DFT results

At the GGA-PBEsol level, Al2 Ti3 W3 [R32, No. 155] (remark: without LO-TO splitting) shows a highest phonon wavenumber at q = 0 (without LO–TO splitting) of 338 1/cm.
According to PET-OMAD-S (machine-learned potential), ZrAuGe2 [P4/nmm] (remark: without LO-TO splitting) has a highest phonon wavenumber at q = 0 (without LO–TO splitting) of 218 1/cm.
At the r²SCAN level, NbMnRuIr [F-43m] (remark: without LO-TO splitting) shows a highest phonon wavenumber at q = 0 (without LO–TO splitting) of 235 1/cm.
According to GGA-PBEsol, Ga2 Ge1 Sr2 [C2/m, No. 12] (remark: without LO-TO splitting) has a highest phonon wavenumber at q = 0 (without LO–TO splitting) of 265 1/cm.
At the SevenNet-0 (machine-learned potential) level, Ga2 Ir2 La1 Sr1 [P3̄m1, No. 164] (remark: without LO-TO splitting) shows a highest phonon wavenumber at q = 0 (without LO–TO splitting) of 205 1/cm.
According to GGA-PBEsol, Ca2 Mg6 Y1 [P6/mmm, No. 191] (remark: without LO-TO splitting) has a highest phonon wavenumber at q = 0 (without LO–TO splitting) of 241 1/cm.
At the PET-OMat-S (machine-learned potential) level, Ba1 Cu1 Mg1 [P4/nmm, No. 129] (remark: without LO-TO splitting) shows a highest phonon wavenumber at q = 0 (without LO–TO splitting) of 251 1/cm.
According to GGA-PBEsol, Cu5 Pd2 Rh1 [I4/mmm, No. 139] (remark: without LO-TO splitting) has a highest phonon wavenumber at q = 0 (without LO–TO splitting) of 253 1/cm.
According to SevenNet-0 (machine-learned potential), Hf2 Ni1 Si2 [C2/m, No. 12] (remark: without LO-TO splitting) has a highest phonon wavenumber at q = 0 (without LO–TO splitting) of 399 1/cm.
At the SevenNet-0 (machine-learned potential) level, Ag4 Au1 Zn4 [I4/mmm, No. 139] (remark: without LO-TO splitting) shows a highest phonon wavenumber at q = 0 (without LO–TO splitting) of 134 1/cm.
According to GGA-PBEsol, ordered W₀.₅Mo₀.₅SiC₂ [P3m1, No. 156] (remark: without LO-TO splitting) has a highest phonon wavenumber at q = 0 (without LO–TO splitting) of 817 1/cm.
According to SevenNet-l3i5 (machine-learned potential), Pd2InSb [P21/c] (remark: without LO-TO splitting) has a highest phonon wavenumber at q = 0 (without LO–TO splitting) of 172 1/cm.
At the AM05 level, Br2 Cl4 Cs2 Ge1 [I4/mmm, No. 139] (remark: without LO-TO splitting) shows a highest phonon wavenumber at q = 0 (without LO–TO splitting) of 293 1/cm.
According to GGA-PBEsol, Ge4 Ir1 [Ccce, No. 68] (remark: without LO-TO splitting) has a highest phonon wavenumber at q = 0 (without LO–TO splitting) of 226 1/cm.
At the GGA-PBEsol level, In1 Sb1 Sn1 [P3m1, No. 156] (remark: without LO-TO splitting) shows a highest phonon wavenumber at q = 0 (without LO–TO splitting) of 122 1/cm.
According to MACE-MPA-0 (machine-learned potential), Co5 Ta1 V2 [I4/mmm, No. 139] (remark: without LO-TO splitting) has a highest phonon wavenumber at q = 0 (without LO–TO splitting) of 256 1/cm.
According to GGA-PBEsol, Fr2 I5 Na3 [C2/m, No. 12] (remark: without LO-TO splitting) has a highest phonon wavenumber at q = 0 (without LO–TO splitting) of 155 1/cm.
According to vdW-DF2, Al1 Ir1 Mg1 Rh1 [F4̄3m, No. 216] (remark: without LO-TO splitting) has a highest phonon wavenumber at q = 0 (without LO–TO splitting) of 314 1/cm.
At the GGA-PBEsol level, Ag1 Ba2 Si1 [R3m, No. 160] (remark: without LO-TO splitting) shows a highest phonon wavenumber at q = 0 (without LO–TO splitting) of 236 1/cm.
According to SevenNet-0 (machine-learned potential), MoAl4 [I4/m] (remark: doubtful: it relaxed to a cell whose proportions differ from the given one's by over 8%; without LO-TO splitting) has a highest phonon wavenumber at q = 0 (without LO–TO splitting) of 233 1/cm.
At the PET-MAD-S 1.6 (machine-learned potential) level, Mo2Rh2Pt5 [C2/m] (remark: without LO-TO splitting) shows a highest phonon wavenumber at q = 0 (without LO–TO splitting) of 194 1/cm.
At the SevenNet-l3i5 (machine-learned potential) level, As2 La1 Zn1 [P4/nmm, No. 129] (remark: without LO-TO splitting) shows a highest phonon wavenumber at q = 0 (without LO–TO splitting) of 188 1/cm.
At the MACE-MPA-0 (machine-learned potential) level, Ba1 Ir1 Ni1 Si2 [I4̄m2, No. 119] (remark: without LO-TO splitting) shows a highest phonon wavenumber at q = 0 (without LO–TO splitting) of 340 1/cm.
At the GGA-PBEsol level, CoPt2Ni3 [Cm] (remark: without LO-TO splitting) shows a highest phonon wavenumber at q = 0 (without LO–TO splitting) of 283 1/cm.
At the GGA-PBEsol level, Mg1 Pb2 S1 Se2 [P3m1, No. 156] (remark: without LO-TO splitting) shows a highest phonon wavenumber at q = 0 (without LO–TO splitting) of 237 1/cm.
According to PET-OMat-S+D3(BJ) (machine-learned potential), Al1 In1 S3 [Cmc2₁, No. 36] (remark: without LO-TO splitting) has a highest phonon wavenumber at q = 0 (without LO–TO splitting) of 476 1/cm.
At the GGA-PBEsol level, YGaN2 [P3m1] (remark: without LO-TO splitting) shows a highest phonon wavenumber at q = 0 (without LO–TO splitting) of 630 1/cm.
At the GGA-PBEsol level, As1 Ba2 Ga1 Pt6 [R3̄m, No. 166] (remark: without LO-TO splitting) shows a highest phonon wavenumber at q = 0 (without LO–TO splitting) of 288 1/cm.
According to PET-OMat-S (machine-learned potential), C5 Mo1 Ta2 Zr2 [Imm2, No. 44] (remark: without LO-TO splitting) has a highest phonon wavenumber at q = 0 (without LO–TO splitting) of 644 1/cm.
According to MACE-MPA-0 (machine-learned potential), Mn1 Ru1 V1 Zn1 [F4̄3m, No. 216] (remark: without LO-TO splitting) has a highest phonon wavenumber at q = 0 (without LO–TO splitting) of 222 1/cm.
At the MACE-MPA-0 (machine-learned potential) level, Sr5S4Se [C2/m] (remark: without LO-TO splitting) shows a highest phonon wavenumber at q = 0 (without LO–TO splitting) of 221 1/cm.
According to MACE-MPA-0+D3(BJ) (machine-learned potential), Cd1 Cs1 In1 P2 [C2/m, No. 12] (remark: without LO-TO splitting) has a highest phonon wavenumber at q = 0 (without LO–TO splitting) of 325 1/cm.